First-principles data

Task: estimate the DFT (r2SCAN) result for ordered Cd0.5Zn0.5S0.5Se0.5 (010) [Pmc2_1, no. 26] (film thickness 14.1 Å).
Answer: surface energy σ 0.4 J/m²

Experiment gives ZnS (zincblende, F-43m) an electron affinity of 3.9 eV.
Task: estimate the DFT (PBE) result for 4H-zinc sulfide (10-10) [P6_3mc, no. 186] (film thickness 6.7 Å).
Answer: electron affinity 3.8 eV

Q: What does PBEsol+D3(BJ) give for a freestanding sheet of Sn6TeSSe10 (remark: doubtful)?
A: The average electron effective mass is 0.31 m₀.

Task: estimate the DFT (PBE) result for Mg4PdZn [C2/m, no. 12].
Answer: min. internuclear distance 2.753 Å